K2MgBr2Cl2 (I4/mmm) by the Bethe-Salpeter equation (on r2SCAN's bands, from G0W0's gap) => computed optical gap (first bright exciton, based on the G₀W₀ band gap) 6.87 eV
K₂Ge₃O₇ (#113), gap: G0W0 by the Bethe-Salpeter equation (on r2SCAN's bands, from G0W0's gap) => computed optical gap (first bright exciton, based on the G₀W₀ band gap) 5.03 eV
K₂Ga₂O₇B₂ (#150), gap: G0W0 by the Bethe-Salpeter equation (on r2SCAN's bands, from G0W0's gap) => computed optical gap (first bright exciton, based on the G₀W₀ band gap) 6.25 eV
KNaLi12S7 (P-6), gap: G0W0 by the Bethe-Salpeter equation (on r2SCAN's bands, from G0W0's gap) => computed optical gap (first bright exciton, based on the G₀W₀ band gap) 5.35 eV
TiLi₂Br₆ (#162), gap: G0W0 by the Bethe-Salpeter equation (on r2SCAN's bands, from G0W0's gap) => computed optical gap (first bright exciton, based on the G₀W₀ band gap) 2.30 eV
GaAsO4 (I-4), gap: G0W0 by the Bethe-Salpeter equation (on r2SCAN's bands, from G0W0's gap) => computed optical gap (first bright exciton, based on the G₀W₀ band gap) 6.61 eV
TiHf₂GeO₈ (#82), gap: G0W0 by the Bethe-Salpeter equation (on r2SCAN's bands, from G0W0's gap) => computed optical gap (first bright exciton, based on the G₀W₀ band gap) 4.78 eV
NaLiBe2F6 (C2/c), gap: G0W0 by the Bethe-Salpeter equation (on r2SCAN's bands, from G0W0's gap) => computed optical gap (first bright exciton, based on the G₀W₀ band gap) 11.46 eV
columbite calcium metaniobate, gap: G0W0 by the Bethe-Salpeter equation (on r2SCAN's bands, from G0W0's gap) => computed optical gap (first bright exciton, based on the G₀W₀ band gap) 4.89 eV
KGe3TaO9 (P-6c2), gap: G0W0 by the Bethe-Salpeter equation (on r2SCAN's bands, from G0W0's gap) => computed optical gap (first bright exciton, based on the G₀W₀ band gap) 5.43 eV
α-disodium tetraborate by the Bethe-Salpeter equation (on r2SCAN's bands, from G0W0's gap) => computed optical gap (first bright exciton, based on the G₀W₀ band gap) 6.99 eV
BaCaNH (R3m), gap: G0W0 by the Bethe-Salpeter equation (on r2SCAN's bands, from G0W0's gap) => computed optical gap (first bright exciton, based on the G₀W₀ band gap) 2.47 eV
portlandite hydrated lime by the Bethe-Salpeter equation (on r2SCAN's bands, from G0W0's gap) => computed optical gap (first bright exciton, based on the G₀W₀ band gap) 6.73 eV
CsLi3S2 (C2/m), gap: G0W0 by the Bethe-Salpeter equation (on r2SCAN's bands, from G0W0's gap) => computed optical gap (first bright exciton, based on the G₀W₀ band gap) 4.81 eV
LuAuO2 (R-3m), gap: G0W0 by the Bethe-Salpeter equation (on r2SCAN's bands, from G0W0's gap) => computed optical gap (first bright exciton, based on the G₀W₀ band gap) 3.76 eV
WCdCa₂O₆ (#146), gap: G0W0 by the Bethe-Salpeter equation (on r2SCAN's bands, from G0W0's gap) => computed optical gap (first bright exciton, based on the G₀W₀ band gap) 4.32 eV